{"compound": "BaHgKSb", "space_group": "P4/nmm", "method": "MACE-MPA-0+D3(BJ) (machine-learned potential)", "energy relative to the F-43m order [meV/atom]": 24.89}
{"compound": "AgBiSn", "space_group": "P-43m", "method": "HSE12+SOC", "remark": "doubtful: it includes the strain energy of another functional's geometry", "energy relative to the F-43m order [meV/atom]": 4.016}
{"compound": "AlLiPdZr", "space_group": "P4/nmm", "method": "DFT (LDA)", "remark": "doubtful: it includes the strain energy of another functional's geometry", "energy relative to the F-43m order [meV/atom]": 183.9}
{"compound": "CoIrMgZr", "space_group": "P-43m", "method": "MS2", "remark": "doubtful: it includes the strain energy of another functional's geometry", "energy relative to the F-43m order [meV/atom]": -7.246}
{"compound": "BaPbUCoO6", "space_group": "P4/nmm", "method": "hybrid DFT (HSE06)", "remark": "doubtful: it includes the strain energy of another functional's geometry", "energy relative to the F-43m order [meV/atom]": -25.24}
{"compound": "MoNbTaW", "space_group": "P4_222", "method": "HSE12s", "remark": "doubtful: it includes the strain energy of another functional's geometry", "energy relative to the F-43m order [meV/atom]": -2.977}
{"compound": "FeHfInRh", "space_group": "P4_2/mmc", "method": "MACE-MPA-0 (machine-learned potential)", "energy relative to the F-43m order [meV/atom]": 15.60}
{"compound": "CuMgScZn", "space_group": "P4/nmm", "method": "SCAN+rVV10", "remark": "doubtful: it includes the strain energy of another functional's geometry", "energy relative to the F-43m order [meV/atom]": 51.49}
{"compound": "GeIrTa", "space_group": "P-43m", "method": "HISS", "remark": "doubtful: it includes the strain energy of another functional's geometry", "energy relative to the F-43m order [meV/atom]": 363.1}
{"compound": "HNZr", "space_group": "P4/nmm", "method": "SevenNet-l3i5 (machine-learned potential)", "energy relative to the F-43m order [meV/atom]": 102.2}
{"compound": "BaO6SrTaZr", "space_group": "P4/nmm", "method": "DFT (LDA)", "remark": "doubtful: it includes the strain energy of another functional's geometry", "energy relative to the F-43m order [meV/atom]": -3.437}
{"compound": "MgZrRuRh", "space_group": "P-43m", "method": "DFT (r2SCAN)", "remark": "doubtful", "energy relative to the F-43m order [meV/atom]": 8.620}